Simulation summary

Compound & Space group & Case & Theory & Remark & Result \\
\hline
Al$_{2}$CoRu & P4/mmm & - & PET-MAD-S 1.6 (machine-learned potential) & - & elastic Debye temperature 614.2 K \\
GeSc$_{2}$Te$_{4}$ (100) surface & I$\bar{4}$m2 & 8.7-Å-thick slab & DFT (LDA) & - & ionization energy 4.9 eV \\
TeSe$_{2}$ & C2 & - & HSE06@PBE & - & computed band gap 1.0 eV \\
ZrTaAlC & P$\bar{6}$m2 & $\mathrm{Hf_{Zr}}$ center, 25% Hf substitution & DFT-PBEsol & - & lattice constant a 3.153 Å; lattice constant c 14.21 Å; mean distance from the doped site to its 3 nearest neighbours 2.233 Å; change in volume per atom -0.567 % \\
In & I4/mmm & neutral N interstitial, 27-atom cell, from the pure elements & AM05 & doubtful: it includes the strain energy of another functional's geometry & formation energy 0.9 eV \\
FeCoB$_{2}$ (100) surface & I$\bar{4}$m2 & 5.8-Å-thick slab & DFT-r2SCAN & doubtful: it includes the strain energy of another functional's geometry & surface energy 3.3 J/m² \\
MgHgGeSe4 & C2 & - & optB88-vdW & - & volume 28 Å³ per atom \\
NbMo$_{2}$CN$_{2}$ & P3m1 & neutral $\mathrm{H_{i}}$ center, supercell of 24 atoms & DFT-PBEsol & - & density of states within about 0.4 eV of the Fermi level 0.330 states/eV per atom \\
SnPtS$_{2}$Se$_{2}$ & P2/m & sheet, 1 layer thick & DFT (LDA) & - & electron effective mass 0.45 electron masses \\
CdPbSeTe & P3m1 & (11-20) surface, 4.6 Å film & optB88-vdW & - & ionization energy 5.4 eV \\
Y3NbO7 & Cmcm & - & DFT-PBEsol & - & volume 13 Å³ per atom \\
BaGaO$_{2}$F & P4/mmm & - & r²SCAN+rVV10 & - & bulk modulus 147 GPa \\
Ga$_{2}$SeS & P6$_{3}$mc & neutral $\mathrm{Se_{Ga}}$ center (next to 1 Ga and 3 Se), 32-atom supercell at -1.5% (0001) epitaxial strain & DFT (LDA) & doubtful & net spin moment of the cell 0.058 μB; largest spin moment on one atom 0.007 μB \\
WMoO$_{4}$ & Cm & sheet, thickness of 5 layers & CHGNet 0.3.0+D3(BJ) (machine-learned potential) & - & cleavage energy 0.4 J/m² \\
PbSnBr$_{4}$ & C2/m & - & rev-vdW-DF2 & - & electron effective mass 0.42 electron masses \\
PbSn$_{3}$O$_{4}$ & Pmm2 & - & DFT-HSE06 & - & computed band gap 0.8 eV \\